DFT results

1T-titanium(IV) selenide in P3̄m1, No. 164, optimized at 4 GPa from an initial P3̄c1 cell | PET-OMat-S (machine-learned potential) (remark: doubtful: it includes the strain energy of another functional's geometry) | enthalpy relative to the R-3m structure: -56.06 meV/atom